crystal  space group  functional  average DOS within approximately ±0.4 eV of the Fermi level [states/eV per atom]
Cu6MoO8  Pm-3  mBEEF  0.740
cubic Zn4Pt4RhIr3Zr4  P-43m  PBEsol  0.555